DFT results

Compound  Case  Functional  Remark  ΔZPE of the forward barrier for H [eV]  Forward-barrier shift from zero-point motion with deuterium [eV]  Zero-point correction to the reverse barrier with hydrogen [eV]  Change in reverse barrier height due to zero-point energy, D case [eV]  Zero-point energy of the products minus that of the reactants, with hydrogen [eV]  ZPE correction to ΔE_rxn with D in place of H [eV]
regular Si–N bond near the nitrided SiO2/Si(001) interface  1.5 Å into the amorphous SiO2 from interface 1, total charge 0, reaction: Si-N + NH3 → Si-NH2 + H-N  r2SCAN meta-GGA  one path at one site in one model; the bonds that change differ from those named; only H's modes are counted, with one too many at the saddle; not checked against measurements  -0.008  -0.005  0.060  0.042  -0.067  -0.048